Computed values

When Cu3Sr2S3O2 (space group #44) is calculated with GGA-PBEsol, the volume per atom is 17.0 Å³/atom.
We ran DFT-LDA on the (110) surface of VMo3 (space group Fm-3m) (6.5 Å film) and found that its calculated bandgap energy is 0.00 eV.